amorphous SiO2 with 4.1 OH per nm², carrying the product of O-H* + MoOF4 → O-MoOF3* + HF, H2 adsorbed, 1.45 nm² cell | r2SCAN+rVV10 (remark: one patch of a glass that a learned potential made; the slab has a lower form) | minimum H(molecule)–Si(surface) distance 3.41 Å | adsorbate net charge from Bader analysis 0.00 e
a-Al2O3 slab with 7.2 surface OH per nm², H2 adsorbed on a full inhibitor layer of (diethylamino)trimethylsilane (bound by SiMe3(NEt2) + H* → SiC3H9* + C4H11N; 2.7 per nm²), cell footprint 1.11 nm² | r2SCAN+rVV10 (remark: one patch of a glass that a learned potential made; the slab has a lower form) | minimum H(molecule)–Si(surface) distance 3.21 Å | adsorbate net charge from Bader analysis 0.00 e